La2ZnPtO6 [R-3] was studied in GW (G0W0 from HSE06), where its theoretical band gap equals 4.11 eV.